Hf5Ru6Ga (Immm, orthorhombic) was studied in r2SCAN meta-GGA, where its Fermi-level density of states g(E_F) in the presence of SOC equals 0.21 per eV per atom.
Within r2SCAN+rVV10, AgSe2Br6 (P-1, triclinic) is found to have a magnetic moment of 0.00 μ_B/atom.
Within r2SCAN+rVV10 shifted to the HSE06 gap, K3Ba2NpS6 (C2/m, monoclinic) is found to have a long-wavelength refractive index of 2.15, an ion-clamped dielectric constant of 4.61, a 589 nm refractive index of 2.40, a Δn (long-wavelength limit) of 0.112, a Δn(589 nm) of 0.186 and a photon energy hν at the 1 per micron onset of direct absorption of 2.18 eV.
Within r2SCAN+rVV10, CaGaNpCl6 (P-31c, trigonal) is found to have a Ca–Cl nearest-neighbor distance of 2.72 angstrom, a Np–Cl nearest-neighbor distance of 2.75 angstrom and a Ga–Cl nearest-neighbor distance of 2.99 angstrom.
La3PdGa5O14 (P321) was studied in r2SCAN meta-GGA, where its m* of holes parallel to the (001) plane equals 20 mₑ and its hole effective mass along [001] equals 2.3 mₑ.
Within r2SCAN+rVV10, La8Bi4AsTe3 (R-3m, rhombohedral) is found to have a La 5d partial density of states at the Fermi level per eV per La atom of 0.62, a La 4f partial density of states at the Fermi level per eV per La atom of 0.11, a Bi 6s partial density of states at the Fermi level per eV per Bi atom of 0.002, a Bi 6p partial density of states at the Fermi level per eV per Bi atom of 0.10, an As 4s partial density of states at the Fermi level per eV per As atom of 0.002 and an As 4p partial density of states at the Fermi level per eV per As atom of 0.070.
SnNb3S6 (P6322, hexagonal) was studied in r2SCAN meta-GGA, where its Sn 5s partial density of states at the Fermi level per eV per Sn atom equals 0.028, its Sn 5p partial density of states at the Fermi level per eV per Sn atom equals 0.074, its Nb 4d partial density of states at the Fermi level per eV per Nb atom equals 0.74 and its S 3p partial density of states at the Fermi level per eV per S atom equals 0.081.
Fe3Ni4Zn (Pmmm, orthorhombic) was studied in r2SCAN meta-GGA, where its imaginary part of the dielectric constant due to interband transitions at 0.5 eV equals 84, its imaginary part of the dielectric constant due to interband transitions at 0.75 eV equals 36, its imaginary part of the dielectric constant due to interband transitions at 1 eV equals 29, its imaginary part of the dielectric constant due to interband transitions at 1.25 eV equals 27, its imaginary part of the dielectric constant due to interband transitions at 1.5 eV equals 27 and its imaginary part of the dielectric constant due to interband transitions at 2 eV equals 23.